Simulation summary

| Formula | Space group | System | Functional | Remark | Result |
|---|---|---|---|---|---|
| tetragonal KNa<sub>2</sub>CrO<sub>4</sub> | I-42m, tetragonal | - | PET-OMat-S (machine-learned potential) | - | cell volume per atom 15.7 A^3/atom |
| trigonal CsZnInCl<sub>6</sub> | P312, trigonal | F<sub>i</sub>[0], supercell of 27 atoms | HSE06 | doubtful | calculated maximum gap around the Fermi energy 2.366 eV |